{"formula": "cubic RbCdF₃", "sg": "No. 221", "case": "+2.25% shear strain between [001] and [110]", "xc": "GGA-PBEsol", "⟨dNN⟩ [Å]": 2.389, "d_min(Rb–first shell) [Å]": 3.102, "longest center-to-vertex distance in the Rb coordination polyhedron [Å]": 3.152}
{"formula": "Cu10Hg2Sb4S13", "sg": "I-42m", "case": "+2% biaxial strain in the (001) plane, other dimensions held", "xc": "GGA-PBEsol", "⟨dNN⟩ [Å]": 2.323, "d_min(Cu–first shell) [Å]": 2.255, "longest center-to-vertex distance in the Cu coordination polyhedron [Å]": 2.320}
{"formula": "SrNiSnH", "sg": "No. 129", "case": "+2.4% biaxial strain in the (100) plane, other dimensions held", "xc": "LDA", "⟨dNN⟩ [Å]": 2.476, "d_min(Ni–first shell) [Å]": 2.476, "longest center-to-vertex distance in the Ni coordination polyhedron [Å]": 2.488}
{"formula": "PbZnSTe", "sg": "No. 160", "case": "on the lattice of HgZnSTe", "xc": "r²SCAN", "⟨dNN⟩ [Å]": 2.576, "⟨d⟩ from the Pb site to its 4 NNs [Å]": 2.908}
{"formula": "LiAsO₂", "sg": "No. 99", "case": "on the lattice of LiSbO2", "xc": "PBE+D3(BJ)", "⟨dNN⟩ [Å]": 1.968, "⟨d⟩ from the As site to its 4 NNs [Å]": 2.018}
{"formula": "ScTlS₂", "sg": "No. 194", "case": "+1.8% shear strain between [0001] and [1-100]", "xc": "r²SCAN", "⟨dNN⟩ [Å]": 2.737, "d_min(S–first shell) [Å]": 2.597, "longest center-to-vertex distance in the S coordination polyhedron [Å]": 2.609}
{"formula": "In₄Al₂P₅As", "sg": "No. 25", "case": "on the lattice of Ga4Al2P5As", "xc": "GGA-PBEsol", "⟨dNN⟩ [Å]": 2.347, "⟨d⟩ from the In site to its 4 NNs [Å]": 2.422}
{"formula": "Zr₃WGe₃Si₅", "sg": "No. 3", "case": "+6.75% shear strain between [010] and [100]", "xc": "GGA-PBE", "⟨dNN⟩ [Å]": 2.644, "d_min(Zr–first shell) [Å]": 2.681, "longest center-to-vertex distance in the Zr coordination polyhedron [Å]": 3.521}
{"formula": "TiNbO₄", "sg": "No. 65", "case": "+3% shear strain between [001] and [010]", "xc": "GGA-PBEsol", "⟨dNN⟩ [Å]": 1.983, "d_min(Ti–first shell) [Å]": 1.971, "longest center-to-vertex distance in the Ti coordination polyhedron [Å]": 1.990}
{"formula": "GaSb₃SeTe₅", "sg": "No. 44", "case": "+2% uniaxial strain along [010], other dimensions held", "xc": "GGA-PBEsol", "⟨dNN⟩ [Å]": 3.000, "d_min(Ga–first shell) [Å]": 2.955, "longest center-to-vertex distance in the Ga coordination polyhedron [Å]": 3.125}
{"formula": "Ag₂TaNbO₆", "sg": "No. 146", "case": "+2% biaxial strain in the (0001) plane, other dimensions held", "xc": "GGA-PBE", "⟨dNN⟩ [Å]": 2.046, "d_min(Nb–first shell) [Å]": 1.915, "longest center-to-vertex distance in the Nb coordination polyhedron [Å]": 2.163}
{"formula": "WCrO6", "case": "sheet, on the lattice of WMoO6", "xc": "GGA-PBE", "remark": "doubtful", "⟨dNN⟩ [Å]": 1.738, "thickness t measured between outermost atomic centres [Å]": 6.066, "⟨d⟩ from the Cr site to its 5 NNs [Å]": 1.866}
{"formula": "NiCo2SiGe", "sg": "P-6m2", "case": "+3% biaxial strain in the (0001) plane, other dimensions held", "xc": "GGA-PBE", "⟨dNN⟩ [Å]": 2.389, "d_min(Ge–first shell) [Å]": 2.491, "longest center-to-vertex distance in the Ge coordination polyhedron [Å]": 2.571}
{"formula": "Zr₅TiN₆", "sg": "No. 47", "case": "-3% biaxial strain in the (001) plane, other dimensions held", "xc": "r²SCAN", "⟨dNN⟩ [Å]": 2.194, "d_min(Zr–first shell) [Å]": 2.202, "longest center-to-vertex distance in the Zr coordination polyhedron [Å]": 2.280}
{"formula": "TiCr₃Al₂C₂", "sg": "No. 156", "case": "+3% uniaxial strain along [11-20], other dimensions held", "xc": "GGA-PBEsol", "⟨dNN⟩ [Å]": 2.139, "d_min(C–first shell) [Å]": 1.943, "longest center-to-vertex distance in the C coordination polyhedron [Å]": 2.078}
{"formula": "ZnGa₂S₄", "case": "sheet", "xc": "GGA-PBEsol", "remark": "doubtful", "⟨dNN⟩ [Å]": 2.275, "thickness t measured between outermost atomic centres [Å]": 8.969}
{"formula": "Ti₃TaNb₂C₆", "sg": "No. 10", "case": "+1.5% shear strain between [100] and [001]", "xc": "r²SCAN", "⟨dNN⟩ [Å]": 2.183, "d_min(Ti–first shell) [Å]": 2.177, "longest center-to-vertex distance in the Ti coordination polyhedron [Å]": 2.236}
{"formula": "TaSSe", "case": "sheet", "xc": "GGA-PBEsol", "⟨dNN⟩ [Å]": 2.500, "thickness t measured between outermost atomic centres [Å]": 3.181, "cell parameter a [Å]": 3.387, "⟨d⟩ from the Ta site to its 6 NNs [Å]": 2.522}
{"formula": "PdPtSn₂", "sg": "No. 31", "case": "+1.5% shear strain between [010] and [100]", "xc": "GGA-PBEsol", "⟨dNN⟩ [Å]": 2.659, "d_min(Pd–first shell) [Å]": 2.654, "longest center-to-vertex distance in the Pd coordination polyhedron [Å]": 3.157}
{"formula": "Sr₂ZrHfO₆", "sg": "No. 123", "case": "on the lattice of Sr2ZrTiO6", "xc": "GGA-PBE", "⟨dNN⟩ [Å]": 2.195, "⟨d⟩ from the Hf site to its 6 NNs [Å]": 2.030}
{"formula": "MoRu₂Al", "sg": "No. 225", "case": "on the lattice of NbRu2Al", "xc": "GGA-PBE", "⟨dNN⟩ [Å]": 2.677, "⟨d⟩ from the Mo site to its 8 NNs [Å]": 2.677}
{"formula": "Mg₂Ge₂N₃Cl₃", "sg": "No. 146", "case": "+3.6% biaxial strain in the (10-10) plane, other dimensions held", "xc": "GGA-PBEsol", "⟨dNN⟩ [Å]": 2.128, "d_min(Mg–first shell) [Å]": 2.150, "longest center-to-vertex distance in the Mg coordination polyhedron [Å]": 2.662}
{"formula": "TaNbN", "sg": "Cm", "case": "+4.5% biaxial strain in the (001) plane, other dimensions held", "xc": "GGA-PBEsol", "⟨dNN⟩ [Å]": 2.201, "d_min(Nb–first shell) [Å]": 2.211, "longest center-to-vertex distance in the Nb coordination polyhedron [Å]": 2.219}
{"formula": "Sn2GeTe3", "sg": "P-3m1", "case": "+3.6% shear strain between [1-100] and [11-20]", "xc": "GGA-PBE", "⟨dNN⟩ [Å]": 3.082, "d_min(Ge–first shell) [Å]": 3.010, "longest center-to-vertex distance in the Ge coordination polyhedron [Å]": 3.079}